| Formula | Space group | Case | Functional | Remark | Transition level above valence band (+1/0) [eV] |
|---|---|---|---|---|---|
| 2H-tungsten(IV) sulfide | P6₃/mmc, #194 | Mn substitutional on W | G0W0@r2SCAN + r2SCAN+rVV10 relaxation energies | less sure for a partly filled d or f shell; not converged with the cell's size; not checked against measurements | 0.38 |